Calculated properties

ordered MgAl1.5Ga0.5O4 (#8) by WC (remark: doubtful: it includes the strain energy of another functional's geometry) -> ΔH_mix relative to MgAl2O4 (Cmcm) and MgGa2O4 (Cmcm) 6.040 meV atom⁻¹
Mg2AlGa3O8 (Cm) by WC (remark: doubtful: it includes the strain energy of another functional's geometry) -> ΔH_mix relative to MgAl2O4 (Cmcm) and MgGa2O4 (Cmcm) 5.980 meV atom⁻¹